First-principles data

Si dangling bond (backed by three C) with P in place of the Si near the interface of SiO2 on the polar faces of 4H-SiC (model 3), 0.7 Å from the SiO₂/4H-SiC(0001) Si-face interface (interface 1), on the 4H-SiC side by HISS (remark: one site in one model; shallow levels aren't counted) -> stable charge state q at E_F = E_V (4H-SiC) 2 e, stable defect charge in the n-type limit (E_F = E_CBM) of 4H-SiC 0.00 e
H interstitial near the Al₂O₃/4H-SiC(0001) interface, 4.9 Å into the amorphous Al2O3 from interface 1, the Si face, (0001), of 4H-SiC against Al2O3, bonded to 1 O at charge +1, bonded to 2 Al at charge -1 by HISS (remark: one site in one model; shallow levels aren't counted; its depth differs with its charge) -> stable charge state q at E_F = E_V (4H-SiC) 1 e, stable defect charge in the n-type limit (E_F = E_CBM) of 4H-SiC -1 e